AgGaS2 (R-3m), +1.5% shear strain between [11-20] and [1-100] by evGW0@r2SCAN → calculated lowest direct band-gap energy E_dir 2.523 eV [measured: unstrained AgGaS2 (I-42d): band gap = 2.62 eV (298 K)]
ordered K0.5Rb2.5AgBr2 (C2/m), -2.25% uniaxial strain along [100] by RS-DDH → calculated lowest direct band-gap energy E_dir 3.276 eV
ordered In0.125Ga0.875Se0.625S0.375 (P3m1), at 3 GPa by r2SCAN+D3(BJ) → calculated lowest direct band-gap energy E_dir 1.441 eV
ordered Mg0.25Cd0.75S0.25Te0.75 (R3m) by mBJ → calculated lowest direct band-gap energy E_dir 1.592 eV
K3SbO4 (P-43n), -4.5% biaxial strain in the (001) plane by DFT-PBEsol → calculated lowest direct band-gap energy E_dir 2.813 eV
Mg2Cu3SbO6 (R-3c) by AM05 → calculated lowest direct band-gap energy E_dir 1.162 eV
NaCdF3 (R3c), on the lattice of NaHgF3 by B3PW91 → calculated lowest direct band-gap energy E_dir 5.651 eV
chalcopyrite ZnSiAs2 by DFT-HSE06 → calculated lowest direct band-gap energy E_dir 1.819 eV [measured: smallest direct gap = 2.13 eV (300 K, A transition, electroreflectance)]